First-principles data

monoclinic HfO$_{2}$ in No. 14, rhenium replacing hafnium (ReHf), M$_{tot}$ = 2 μ_B at q = -1, M$_{tot}$ = 3 μ_B at q = -2 by DD-r2SCAN (remark: a lower electronic state was found; one charge is never the lowest (negative U); the spin is unsure; one vibration describes it poorly; from an extrapolated curve; such values missed their lab check) -> Huang Rhys factor (charge -2, from the geometry of charge -1) 180
alpha-quartz SiO$_{2}$, phosphorus replacing oxygen (PO), M$_{tot}$ = 0 μ_B at q = +5, M$_{tot}$ = 1 μ_B at q = +4 by r²SCAN (remark: it has rearranged away from the named sites; an unsure charge correction; one vibration describes it poorly; such values missed their lab check) -> Huang Rhys factor (charge +5, from the geometry of charge +4) 38, effective phonon energy (charge +5, along the +5/+4 configuration coordinate) 36 meV, Huang Rhys factor (charge +4, from the geometry of charge +5) 110, effective phonon energy (charge +4, along the +5/+4 configuration coordinate) 23 meV, emission width at 0 K (electron capture at charge +5) 0.67 eV
β-Si$_{3}$N$_{4}$ in No. 176, carbon replacing nitrogen (CN), N site surrounded by 3 Si atoms averaging 1.73 Å away, m$_{tot}$(q = +1) = 0 μB, m$_{tot}$(q = 0) = 1 μB by HSE06 (remark: one vibration describes it poorly; such values missed their lab check) -> Huang Rhys factor (charge +1, from the geometry of charge 0) 16, effective phonon energy (charge +1, along the +1/0 configuration coordinate) 72 meV, Huang Rhys factor (charge 0, from the geometry of charge +1) 76, effective phonon energy (charge 0, along the +1/0 configuration coordinate) 44 meV, emission width at 0 K (electron capture at charge +1) 0.77 eV